{"formula": "KAgO2", "sg": "C2/c", "xc": "HISS+SOC", "highest zone-centre vibration of the computed cell [cm⁻¹]": 646.6}
{"formula": "KTlBa2Br6", "sg": "R3", "xc": "rev-vdW-DF2", "volume [Å³/atom]": 43}
{"formula": "CaLa2SnN", "sg": "P4/mmm", "xc": "PBEsol", "bulk modulus [GPa]": 72}
{"formula": "ordered Sn0.25Ge0.25Si0.5O2", "sg": "Immm", "xc": "LDA", "hole mass (harmonic mean over directions) [m_e]": 1.282}
{"formula": "K2Na2HgAs2", "sg": "R-3m", "xc": "HSE06", "lattice constant a [Å]": 5.370, "lattice constant c [Å]": 28.57, "density [g/cm³]": 3.314, "mean distance to the nearest neighbour [Å]": 2.915}
{"formula": "ZrGaSi", "sg": "P-6m2", "xc": "PET-OMAD-S (machine-learned potential)", "volume [Å³/atom]": 17}
{"formula": "KRbGa2Te4", "sg": "I422", "xc": "LDA", "volume [Å³/atom]": 30}
{"formula": "NaAu2AlF6", "sg": "R-3", "xc": "r²SCAN", "density [g/cm³]": 7.258, "mean distance to the nearest neighbour [Å]": 1.977, "lattice constant a [Å]": 5.642, "lattice constant c [Å]": 13.89, "mean distance from the Au site to its 3 nearest neighbours [Å]": 2.388}
{"formula": "TiRuAl2", "sg": "P-6m2", "xc": "BEEF-vdW", "lowest optical phonon at the zone centre (negative if imaginary) [cm⁻¹]": 135.3}
{"formula": "NaCd2InSe3S", "sg": "Cm", "xc": "PET-MAD-S 1.6 (machine-learned potential)", "energy of formation [eV/atom]": -0.9}
{"formula": "CuAuMg6Zn4", "sg": "Imm2", "xc": "HSEsol", "volume [Å³/atom]": 17}
{"formula": "Cs2NaCdF6", "sg": "Fm-3m", "case": "under biaxial strain of +2.4% in the (001) plane", "xc": "PBEsol", "density of states within about 0.2 eV of the Fermi level [states/eV per atom]": 0.866, "energy relative to the unstrained cell [meV/atom]": 3.923, "mean in-plane stress, positive in tension [GPa]": 1.416}
{"formula": "NbNi6Si", "sg": "P-6m2", "xc": "PBEsol", "remark": "without LO-TO splitting", "top optical phonon [cm-1]": 304}
{"formula": "LuScNb2O8", "sg": "I-4m2", "case": "fixed LuScV2O8 cell", "xc": "r²SCAN", "remark": "without LO-TO splitting", "top optical phonon [cm-1]": 1024}
{"formula": "MgTi2Ir3", "sg": "P4/mmm", "xc": "LAK", "remark": "doubtful: it includes the strain energy of another functional's geometry", "energy of formation [eV/atom]": -0.9}
{"formula": "B1 hafnium carbide", "case": "under biaxial strain of +1% in the (111) plane", "xc": "PBEsol", "density of states within about 0.2 eV of the Fermi level [states/eV per atom]": 0.145, "energy relative to the unstrained cell [meV/atom]": 4.031, "mean in-plane stress, positive in tension [GPa]": 5.256}
{"formula": "TiSn3O8", "sg": "C222", "xc": "PET-OMAD-S (machine-learned potential)", "bulk modulus [GPa]": 159}
{"formula": "ordered Hf0.5Zr0.5O2", "sg": "Pmn21", "case": "+3% uniaxial strain parallel to [100]", "xc": "DD-r2SCANH", "calculated smallest direct gap [eV]": 5.479}
{"formula": "ordered InSe2.5S0.5", "sg": "P1", "xc": "HSE06+D3(BJ)", "volume [Å³/atom]": 26}
{"formula": "ordered Mg0.5Cd0.5Se0.75S0.25", "sg": "Imm2", "xc": "PET-OMAD-S (machine-learned potential)", "volume [Å³/atom]": 21}
{"formula": "Ni2Cu3", "sg": "R-3m", "xc": "PBEsol", "remark": "without LO-TO splitting", "top optical phonon [cm-1]": 287}
{"formula": "Cs2AuCdI", "sg": "P4/nmm", "case": "at 6 GPa", "xc": "PBEsol", "remark": "doubtful", "density of states within about 0.2 eV of the Fermi level [states/eV per atom]": 0.175}
{"formula": "Zr3AgZn2", "sg": "P4/mmm", "xc": "HSE06", "density of states within about 0.2 eV of the Fermi level [states/eV per atom]": 0.574}
{"formula": "VRuCo2", "sg": "P4/mmm", "xc": "MACE-MPA-0 (machine-learned potential)", "remark": "without LO-TO splitting", "top optical phonon [cm-1]": 226}